Compound, Symmetry, System, measured, Method, Result
LuInGa2, P4/mmm, -, -, GGA-PBE, density 8.60 g/cm³; energy above competing phases 27 meV/atom; cohesive energy 3.33 eV/atom; states at Fermi level 0.38 per eV per atom
ZrZnAl2, P4/mmm, -, -, r²SCAN, density 5.23 g/cm³; cohesive energy 4.10 eV/atom; states at Fermi level 0.234 per eV per atom
PbGe2O5, C2/c, -, -, r²SCAN, density 7.28 g/cm³; energy above competing phases 58 meV/atom; cohesive energy 4.75 eV/atom
Bi2Te3, R-3m, -, density 7.7 g/cm³ (300 K), PBE+D3, density 7.89 g/cm³
Na4MgCr3O12, C2/c, -, -, r²SCAN, density 2.96 g/cm³; energy above competing phases 17 meV/atom; cohesive energy 4.64 eV/atom
ordered LiSn0.5Ge0.5O2, I-42m, -, -, r²SCAN, density 4.73 g/cm³; cohesive energy 4.50 eV/atom
Ca2Cu2I, R-3m, -, -, r²SCAN, density 4.30 g/cm³; energy above competing phases -8 meV/atom; cohesive energy 3.29 eV/atom; states at Fermi level 0.41 per eV per atom
Nb2Cd, Fmmm, -, -, r2SCAN+rVV10, density 8.91 g/cm³; cohesive energy 4.91 eV/atom; states at Fermi level 0.707 per eV per atom
TlBiF6, R-3, -, -, r²SCAN, density 6.61 g/cm³; energy above competing phases 226 meV/atom; cohesive energy 3.30 eV/atom
Cd2P2Se6 (cadmium phosphorus triselenide), R-3, -, "density 5.12 g/cm³ (rhombohedral, experimental)", r2SCAN+rVV10, density 5.09 g/cm³; energy above competing phases -88 meV/atom; cohesive energy 3.01 eV/atom
Li2CaZrS4, C2, -, -, r²SCAN, density 2.88 g/cm³; cohesive energy 4.72 eV/atom
Nb5Te4, I4/m, spin polarization neglected, -, r²SCAN, density 7.52 g/cm³; cohesive energy 5.04 eV/atom; states at Fermi level 0.259 per eV per atom